Computed values

We ran r²SCAN on Sr5Ge7 [P-62m] and found that its average Bader volume per Sr atom is 21.2 Å^3 and its average Bader volume per Ge atom is 31.8 Å^3.
We ran r²SCAN on ZrIrPdAl [F-43m] and found that its average Bader volume per Zr atom is 12.1 Å^3, its average Bader volume per Ir atom is 25.7 Å^3, its average Bader volume per Pd atom is 19.2 Å^3 and its average Bader volume per Al atom is 7.8 Å^3.
When CaPd6Ag5 [Immm] is calculated with r²SCAN, the average Bader volume per Ca atom is 11.4 Å^3, the average Bader volume per Pd atom is 17.7 Å^3 and the average Bader volume per Ag atom is 16.3 Å^3.
We ran r²SCAN on Ca13Al14 [C2/m] and found that its average Bader volume per Ca atom is 16.4 Å^3 and its average Bader volume per Al atom is 34.6 Å^3.
We ran r²SCAN on Cs2NaIrF6 [Fm-3m] and found that its average Bader volume per Cs atom is 30.5 Å^3, its average Bader volume per Na atom is 8.4 Å^3, its average Bader volume per Ir atom is 13.5 Å^3 and its average Bader volume per F atom is 14.1 Å^3.
We ran r²SCAN on Li2SnP2O7 [P-1] and found that its average Bader volume per Li atom is 3.3 Å^3, its average Bader volume per Sn atom is 20.9 Å^3, its average Bader volume per P atom is 2.8 Å^3 and its average Bader volume per O atom is 16.5 Å^3.
When Pd7InBi2As2 [C2/m] is calculated with r²SCAN, the average Bader volume per Pd atom is 18.1 Å^3, the average Bader volume per In atom is 15.0 Å^3, the average Bader volume per Bi atom is 25.5 Å^3 and the average Bader volume per As atom is 19.2 Å^3.
We ran r2SCAN+rVV10 on RbLaPo2 [R-3m] and found that its average Bader volume per Rb atom is 30.7 Å^3, its average Bader volume per La atom is 25.0 Å^3 and its average Bader volume per Po atom is 57.9 Å^3.
We ran r²SCAN on Y4PtAu3 [Pmm2] and found that its average Bader volume per Y atom is 15.8 Å^3, its average Bader volume per Pt atom is 30.9 Å^3 and its average Bader volume per Au atom is 31.0 Å^3.
When MgCo2Cl6 [C2/m] is calculated with r2SCAN+U+rVV10, the average Bader volume per Mg atom is 5.5 Å^3, the average Bader volume per Co atom is 12.7 Å^3 and the average Bader volume per Cl atom is 29.6 Å^3.
We ran r²SCAN on MgZr5P6 [C2/m] and found that its average Bader volume per Mg atom is 5.5 Å^3, its average Bader volume per Zr atom is 13.6 Å^3 and its average Bader volume per P atom is 24.9 Å^3.
We ran r²SCAN on Ni7Au2 [P-31m] and found that its average Bader volume per Ni atom is 11.2 Å^3 and its average Bader volume per Au atom is 16.4 Å^3.
We ran r²SCAN on Al2S3 [Cc] and found that its average Bader volume per Al atom is 5.2 Å^3 and its average Bader volume per S atom is 33.0 Å^3.
We ran r2SCAN+rVV10 on Rb2Pa2PuSe6 [C2/m] and found that its average Bader volume per Rb atom is 29.6 Å^3, its average Bader volume per Pa atom is 22.0 Å^3, its average Bader volume per Pu atom is 22.8 Å^3 and its average Bader volume per Se atom is 38.9 Å^3.
When Tl2ZrSe3 [P21/m] is calculated with r2SCAN+rVV10, the average Bader volume per Tl atom is 30.0 Å^3, the average Bader volume per Zr atom is 13.8 Å^3 and the average Bader volume per Se atom is 31.3 Å^3.
We ran r²SCAN on CaCePa2O8 [I-4m2] and found that its average Bader volume per Ca atom is 11.0 Å^3, its average Bader volume per Ce atom is 14.9 Å^3, its average Bader volume per Pa atom is 15.0 Å^3 and its average Bader volume per O atom is 12.6 Å^3.